First-principles data

gas-phase reaction WO2(OtBu)2 → WO2(OH)(OtBu) + Me2C=CH2 by CCSD(T)//PBE0-D3(BJ) (remark: not checked against measurements) => reaction enthalpy change, ΔH_rxn (298 K) 80.8 kJ/mol
reaction POI2(g) + e⁻ → PI2⁺(g) + O⁻(g) + e⁻ by r²SCAN-D4//ωB97X-D3(BJ) (remark: not checked against measurements) => thermochemical threshold at 0 K 11.68 eV
S substituting for Si at the coincidence interface of Si-terminated NiSi2(111) with Ti-terminated TiN(111), solute substitution for Si at a distance of 0.6 Å from the interface plane, one solute per 0.88 nm², 7:12 surface-cell coincidence, 10.9° rotation, strain on TiN -2.8% and -2.8% by r²SCAN (remark: not checked against measurements; an idealized interface, with no sites tried inside the TiN) => solute binding energy relative to a substitutional site in bulk NiSi2, negative if bound -1.49 eV
H3PO4-assisted Si(NHSiH3)2(NH2)-NH2 + H2O reaction (aqueous Si–N cleavage, silicon nitride cluster model), explicit solvation by 3 further H2O, 1 mol dm⁻³ etchant, by an associative mechanism by ωB97M-V/SMD//B3LYP-D4 (remark: this method missed its lab check; the change with temperature is unreliable; ωB97M-V's Si-N barriers are far below those from measured etch rates) => Gibbs free energy of activation ΔG‡ at 80 °C for the greatest climb from the reactants or any previously reached minimum (whether or not on the path) 71.5 kJ/mol, log10 of the pseudo-first-order Eyring rate constant per bond in s⁻¹ at 80 °C and 1 mol/L etchant 2.3, Gibbs free energy of activation ΔG‡ at 160 °C for the greatest climb from the reactants or any previously reached minimum (whether or not on the path) 70.6 kJ/mol, log10 of the pseudo-first-order Eyring rate constant per bond in s⁻¹ at 160 °C and 1 mol/L etchant 4.4
OSG (SiCOH) with one methyl group per three Si atoms (modeled as Si30C10O55H30), one CO2 molecule, at the limiting aperture of a single model cell, centered 2.33 Å from the closest atom of the undeformed glass, with a nearest contact of 2.23 Å from diffusant O to network H by r²SCAN+rVV10 (remark: the glass is a bond-switching model) => length of the activated jump 3.5 Å, largest net host-atom displacement for the hop across the barrier 1.1 Å, E_m of that single hop from its higher-energy site (coarser settings) 0.04 eV, single-hop migration barrier from the deeper site (coarser settings) 0.30 eV
reaction HfH2F2(g) → HfH2F(g) + F(g) by r²SCAN-D4//ωB97X-D3(BJ) (remark: not checked against measurements; a structure keeps a stray imaginary mode) => bond dissociation energy (BDE) at 0 K 7.24 eV
flat (001) face of HfAl in the CrB structure, with no adatoms or overlayer, 1×1 lateral periodicity by r²SCAN => Δd_12 -2.0 %
amorphous SiOₓ with x = 1.75 (modelled as Si40O70), reaction Si-Si + H2O → Si-OH + H-Si of one molecule with one Si-Si bond, lowest found in a search over such bonds by r²SCAN+rVV10 (remark: barely checked against measurements; the glass is a bond-switching model; probably about 0.2 eV too low, to judge by coupled cluster on molecules) => transition-state energy relative to the gas-phase molecule and pristine glass 1.52 eV
carbon-doped oxide (SiCOH) with one CH3 per Si (amorphous Si22C22O33H66 model), one He atom, most favorable site in one cell, center to nearest glass atom 2.59 Å before insertion, shortest contact after insertion 2.62 Å for He–H by PBE0-D3(BJ) on r²SCAN+rVV10 geometries (remark: not checked against measurements; the glass is a bond-switching model) => solution energy (relative to the free gas, negative if bound) -0.04 eV
non-crystalline HfO2 with 6.7 surface OH groups per square nanometer, reaction Hf(NMe2)4 → HfC8H24N4(H)* (in which the surface's O-H bond parts, with what it took from the surface in brackets; Hf(NMe2)4 = tetrakis(dimethylamido)hafnium), surface cell area 1.19 nm² by optB88-vdW//r²SCAN+rVV10 (remark: not checked against measurements; one patch of a glass that a learned potential made) => reaction energy with the products still adsorbed, referenced to the separated reactants -2.90 eV
perovskite SrTiO3 with 6 Sr replaced by La and 6 Ti by Al in a supercell of 8 formula units, a single unstressed quasi-random cell by GGA-PBEsol (remark: not checked against measurements) => ΔE_f w.r.t. 0.25 SrTiO3 + 0.75 LaAlO3 (both perovskite) 38.2 meV per formula unit
amorphous Ga2O3 (a-Ga2O3), Ga atom (bonded to 6 O; 3.85 Å from the defect) at an O vacancy holding one H (charge +1; as H on metal; the missing O was bonded to 3 Ga; nearest metals Ga at 1.7 Å, Ga at 2.5 Å, Ga at 2.6 Å, Ga at 3.6 Å and Ga at 3.6 Å) by r²SCAN (remark: not checked against measurements; a learned potential made the glass; includes a lasting rearrangement of the glass; without the cell's charged background, about 0.2 eV higher per unit of positive charge; with the core hole its sign may differ) => Ga 1s binding energy shift in the initial-state approximation, relative to the Ga mean in the pristine film -0.44 eV, initial-state contribution to the Ga 1s binding energy shift, referenced to the same atom with no defect present 0.06 eV
the aqueous equilibrium [MoO2(OH)2(H2O)] + C3H6O3 ⇌ [MoO2(C3H5O3)(OH)(H2O)] + H2O, ligand, in any protonation state: L-lactate by r²SCAN-D4/SMD//B3LYP-D4 with 12 explicit outer waters (remark: not checked against measurements, and ωB97M-V/SMD's mean absolute error on binding constants is 1.8 log units) => log_10 K (25 °C) 5.5
gaseous Mo(tBu)Cl5, name: (tert-butyl)pentachloromolybdenum by ωB97M-V without VV10//ωB97X-D3(BJ) => dipole moment 4.79 D
bare β-Si3N4(0001), C atom (in C9H24HfN3; bonded to 3 H, N and Hf) of the adsorbed product of the step Hf(NEtMe)4 → Hf(NEtMe)3* + NEtMe*, coverage 0.67 per nm² by PBEsol ΔSCF on r²SCAN+rVV10 geometries (remark: its lab check passed, but had no case like this; the surface is metastable, as it has a lower form; the product may have lower forms) => C 1s BE (vs. E_vac of the adsorbate-free surface, one-point calibration to experiment) 292.56 eV
Si(CH2SiH3)(OH)2-NHSiH3 in water, before reaction begins at the bond denoted by the dash by B3LYP-D4/C-PCM => Si(central)–N(leaving) bond length 1.714 Å